Crystal & Space group & System & measured & Theory & Remark & Result \\
\hline
BGa$_3$NP$_3$ & Cm & - & - & PBEsol+D3(BJ) & doubtful: it includes the strain energy of another functional's geometry & formation energy -0.29 eV per atom \\
F$_6$GaRu & R-3 & neutral V$_{\mathrm{Ru}}$, periodic cell with 32 atoms & - & r²SCAN & - & net spin moment of the cell 6 μB; largest spin moment on one atom 1.287 μB \\
lanthanum(III) tungstate & C2/c & - & formation enthalpy = -4540 kJ/mol, or -2.768 eV/atom & LAK & doubtful: it includes the strain energy of another functional's geometry & formation energy -2.98 eV per atom \\
La4YSe5 & I4/m & - & - & r2SCAN+SOC & - & density of states within about 0.2 eV of the Fermi level 0.549 states/eV per atom \\
rutile GeO2 & P42/mnm & Nb substituting for Ge, 1 in 16 & - & r²SCAN & - & net spin moment of the cell 1 μB \\
Mg$_2$N$_3$Ta & Cmc2$_1$ & - & - & HSE & - & computed band gap 4.22 eV \\
palladium & R-3m & (0001) surface, 20.4 Å thin film & Pd (fcc, Fm-3m): mean surface energy = 2.1 J/m² & GGA-PBEsol & - & surface energy 1.63 J/m² \\
Ag$_3$AsSe$_4$ & Pmn2$_1$ & (100) surface, 4.0 Å thin film & - & r²SCAN & - & mean distance to the nearest neighbour 2.457 Å; distance between the film's outermost nuclei 3.793 Å; shortest distance between two atoms 2.360 Å \\
Ta5AlSi2 & Fmmm & Sn substituting for Al, 1 in 4 & - & HSE & - & substitution energy 0.85 eV \\
NiSb2 & Pa-3 & - & - & PBEsol+DMFT & - & largest lasting moment of a d shell in the paramagnet 0.054 μB; largest instantaneous moment of a d shell 0.990 μB \\
RhTiZn & P-3m1 & Nb$_{\mathrm{Ti}}$, on 1 of 12 sublattice sites & - & HSE & - & density of states within about 0.4 eV of the Fermi level 0.425 states/eV per atom \\
IrPt$_7$ & Fm-3m & neutral V$_{\mathrm{Pt}}$ (next to 12 Pt), periodic cell with 32 atoms & - & HSE & - & density of states within about 0.4 eV of the Fermi level 1.089 states/eV per atom \\
CaAl4O7 & C2/c & Hf substituting for Ca, 1 in 4 & - & DFT-LDA & - & computed widest gap near the Fermi level 3.791 eV; computed gap between filled and empty levels 0.000 eV \\
PTeY$_2$ & R-3m & As$_{\mathrm{P}}$, doped with 14.3% arsenic & - & HSE & - & density of states within about 0.4 eV of the Fermi level 0.308 states/eV per atom \\
Fe5Al2 & R-3m & (10-11) surface, 10.2 Å film & - & GGA-PBEsol & - & work function 4.23 eV \\
Pb$_5$S$_2$SeSnTe$_3$ & Pm & - & - & HSE & - & density 7.202 g/cm³; mean distance to the nearest neighbour 2.888 Å; lattice constant a 7.745 Å; lattice constant b 4.411 Å; lattice constant c 11.34 Å; β of the conventional cell 90.56 ° \\
CTiV & I-4m2 & (100) surface, 8.2 Å thin film & - & r²SCAN & - & density of states within about 0.2 eV of the Fermi level 0.646 states/eV per atom \\
Ag$_2$Au$_4$Ca & I4/mmm & (101) surface, 8.5 Å thin film & - & HSE & - & work function 4.50 eV \\
Pd$_4$Si$_3$Y$_2$Zn & P-4m2 & neutral V$_{\mathrm{Pd}}$ (site 1 of 3), periodic cell with 30 atoms & - & HISS & - & density of states within about 0.4 eV of the Fermi level 0.381 states/eV per atom \\
LiCaAs & - & (001) film, about 8 Å thick, with Ba for the outermost Ca & - & HISS & - & ionization energy 1.97 eV \\
TiMnFeAl & F-43m & - & - & BEEF-vdW & doubtful & density of states within about 0.4 eV of the Fermi level 0.969 states/eV per atom; spin polarisation near the Fermi level -64.44 %; largest spin moment on one atom 1.918 μB \\
hexagonal GST-147 & - & Ru$_{\mathrm{Ge}}$, on 1 of 4 sublattice sites & - & HSE & doubtful: it includes the strain energy of another functional's geometry & substitution energy -0.01 eV \\
Sr3Al2SnO9 & P-3m1 & neutral O interstitial, 45-atom cell & - & HSEsol & - & density of states within about 0.4 eV of the Fermi level 0.369 states/eV per atom \\
lanthanum monoxide & - & thin film exposing the (110) face, about 10 Å thick, with neodymium in place of the outermost lanthanum & - & GGA-PBEsol & - & density of states within about 0.2 eV of the Fermi level 1.224 states/eV per atom; spin polarisation near the Fermi level 60.24 %; largest spin moment on one atom 3.132 μB \\
AuBaSn & P-6m2 & (11-20) surface, 9.8 Å thin film & - & WC & - & density of states within about 0.2 eV of the Fermi level 0.574 states/eV per atom \\
hexagonal Laves phase V$_2$Zr & - & (10-10) surface, 13.4 Å thin film & - & r2SCAN+D3(BJ)+SOC & - & density of states within about 0.2 eV of the Fermi level 1.483 states/eV per atom \\
FrPbSb & C2/m & - & - & HSE & doubtful: it includes the strain energy of another functional's geometry & formation energy -0.34 eV per atom \\
Y2HfP3 & P-3m1 & neutral He interstitial, 24-atom cell, from the pure elements & - & AM05 & doubtful: it includes the strain energy of another functional's geometry & formation energy 2.20 eV \\
Au$_5$Ca$_4$Si$_3$ & Cm & neutral V$_{\mathrm{Au}}$ (site 3 of 5), 36 atoms per supercell, pure elements as reference & - & r2SCAN+SOC & doubtful: it includes the strain energy of another functional's geometry & formation energy 1.63 eV \\
Ag$_2$MgZn & Fm-3m & (110) surface, 4.5 Å thin film & - & vdW-DF3-opt2 & doubtful & density of states within about 0.2 eV of the Fermi level 0.501 states/eV per atom \\
AgFr$_3$K$_2$Sb$_2$ & R-3m & Te$_{\mathrm{Sb}}$, on 1 of 8 sublattice sites & - & r²SCAN & - & lattice constant a 6.368 Å; lattice constant c 29.81 Å; mean distance from the doped site to its nearest neighbour 2.758 Å; change in volume per atom 0.674 % \\
BeCd$_2$SeTe$_2$ & I-4m2 & (100) surface, 8.5 Å thin film & - & r²SCAN & - & electron affinity 3.60 eV \\